compound, case, method, remark, result
unsupported 8-cation-layer (101) slab cleaved from ferroelectric o-Hf0.5Zr0.5O2 (Pca21), "P ∥ c, alternating Hf/Zr planes, 1×2 cell, 3 OH⁻ (+ face) and 3 H⁺ (− face) adsorbed per 74 Å²", r2SCAN on r2SCAN+rVV10 geometries, not checked against measurements; includes the effect of the field from its faces' net charge; the bare film is only metastable, "energy change from the bare film (per pair of charges put on the faces, taking up H2O, negative if favorable) -2.456 eV"
a free-standing (001) film of 6 cation layers cut from polar orthorhombic (Pca21) ZrO2, "polar axis c, with 1 × (NH2⁻ added on the positive face and H⁺ added on the negative face) per 27 Å² cell", LDA on r2SCAN+rVV10 geometries, "not checked against measurements; rough, as the bare film leaves this phase", "energy change from the bare film (per pair of charges put on the faces, taking up NH3, negative if favorable) -0.912 eV"